{"formula": "Si-I", "case": "Cl at a substitutional site (Cl_Si), charge +2, spin 1/2, about C2v symmetry, nucleus: Si with 4 Si at 2.35 to 2.36 Å, 5.68 Å from the atom with the most spin, mean of 4 alike", "xc": "PBEsol on HSE06 geometries", "remark": "another electronic state than HSE06's; the isotropic part lacks core polarization", "isotropic ²⁹Si hyperfine parameter A_iso [MHz]": -2.18, "axial component b of the ²⁹Si hyperfine tensor (A∥ = a + 2b) [MHz]": -0.86}